First-principles data

We ran HSE on a defect pair of a Be-for-B substitution and a Be-for-B substitution in h-BN (at the measured lattice, charge -1, spin 1/2, about C2 symmetry, nucleus: B with 3 N at 1.41 to 1.44 Å, 1.41 Å from the atom with the most spin) and found that its ¹¹B nuclear quadrupole coupling eQV_zz/h is 3.88 MHz, its asymmetry parameter of the electric-field-gradient (EFG) tensor is 0.06, its net unpaired spin inside the atomic Voronoi polyhedron is 0.006 electrons, its s-projected spin magnetization within the atom's PAW sphere is -0.005 electrons and its atomic p spin population ρ_p (PAW sphere) is -0.010 electrons.